{"compound": "amorphous In-Ga-Zn oxide (In:Ga:Zn = 3:1:1)", "system": "O atom (bonded to 3 In and 1 Ga; 3.31 Å from the defect) at interstitial H (charge +1; as a hydroxyl; nearest metals Ga at 2.6 Å, In at 2.6 Å, In at 2.6 Å, In at 3.0 Å and Zn at 3.2 Å)", "method": "HSE06 on r2SCAN geometries", "remark": "such values missed their lab check; a learned potential made the glass", "NQCC C_Q for ¹⁷O [MHz]": 2.35}
{"compound": "Si(111) with one F on each top Si atom", "system": "etch step (*Si)3SiF + FNO(g) → (*Si)2SiF2 + *Si(NO) (FNO breaking the Si-Si back bond), periodic surface cell, 1.15 nm² in area", "method": "HSE06-D3(BJ)//r2SCAN+rVV10", "remark": "r2SCAN+rVV10 missed its lab check on barriers; a lower path may exist; a structure isn't fully relaxed; other bonds change too; the path was followed in a higher electronic state", "Ea,rev [eV]": 2.55}
{"compound": "monoclinic gallia", "system": "vacancy on the O sublattice, O_3c site (two Ga_tet neighbors), charge 0, 1E20 defects/cc, directional avg.", "method": "PBEsol (partly with r2SCAN force constants) + T-matrix and Boltzmann transport", "remark": "the same calculation in r2SCAN missed its lab check; probably a little high, from the phonon mesh; a lower structure may have been missed; this charge state may not be the stable one", "reduction in lattice thermal conductivity at 300 K [%]": 11, "defect contribution to the thermal resistivity at 300 K [m K/kW]": 7.1}
{"compound": "amorphous In-Ga-Zn oxide (In:Ga:Zn = 5:1:6)", "system": "Zn atom (bonded to 4 O; 2.96 Å from the defect) at interstitial H (charge +1; as a hydroxyl; nearest metals Zn at 2.5 Å, In at 2.5 Å, Ga at 2.6 Å, Zn at 2.7 Å and Zn at 3.0 Å)", "method": "r2SCAN", "remark": "not checked against measurements; a learned potential made the glass; includes a lasting rearrangement of the glass; without the cell's charged background, about 0.2 eV higher per unit of positive charge; with the core hole its sign may differ", "initial-state chemical shift of the Zn 1s binding energy from its mean in the defect-free film [eV]": -0.22, "initial-state zinc 1s core-electron binding energy minus that of the same atom without the defect [eV]": -0.16}